Calculated properties

When an N atom (bonded to 3 Si at 1.70 to 1.81 Å; 1.7 Å from the defect's centre; 0.9 Å into the 4H-SiC from the interface) at a Si dangling bond (backed by two C and one N) (charge +1; 0.9 Å into the 4H-SiC from the interface) in a stack of 4H-SiC(11-20) surface covered with nitrided SiO2 is calculated with r2SCAN ΔSCF on HSE06 geometries (remark: atoms' shifts narrowly missed their lab check; one small model of the interface), the N 1s core-level binding energy referenced to the VBM of 4H-SiC and calibrated against one experimental peak is 397.40 eV.
We ran transition-state theory on optB88-vdW//r2SCAN+rVV10 on benzaldehyde adsorbed on a-Al2O3 (7.2 OH/nm²) (surface cell area 1.11 nm²) (remark: not checked against measurements; one patch of a glass that a learned potential made; the slab has a lower form) and found that its Arrhenius activation energy of molecular desorption at 250 °C is 1.18 eV, its decadic logarithm of the molecular desorption rate constant in s⁻¹ at 150 °C is 3.8, its decadic logarithm of the molecular desorption rate constant in s⁻¹ at 250 °C is 6.5, its decadic logarithm of the molecular desorption rate constant in s⁻¹ at 350 °C is 8.3 and its decadic logarithm of the molecular desorption rate constant in s⁻¹ at 450 °C is 9.6.
When the Mg–Rb pair (neutral atoms, isolated) (zero of energy at infinitely separated atoms, lowest electronic state obtained) is calculated with scalar-relativistic CCSD(T) (remark: not checked against measurements), the E_int at R = 0.3 Å is 3466.1 eV, the E_int at R = 0.35 Å is 2363.0 eV, the E_int at R = 0.4 Å is 1680.1 eV, the E_int at R = 0.45 Å is 1239.6 eV, the E_int at R = 0.5 Å is 938.0 eV and the E_int at R = 0.6 Å is 543.0 eV.
We ran DD-r2SCAN + one-dimensional multiphonon theory with HSE06 coupling on a Cr dopant on a Zr site (CrZr) in monoclinic ZrO2 (spin-polarized, total moment 2 μB at charge state 0 and 3 μB at charge state -1) (remark: the host also self-traps holes; near or past the s-wave limit, so it only shows fast capture; depends on where the coupling is taken; such values missed their lab check badly, and real capture can be far faster) and found that its direct multiphonon-emission cross section for valence-band hole capture at room temperature, q = -1 is 4.2e-15 cm².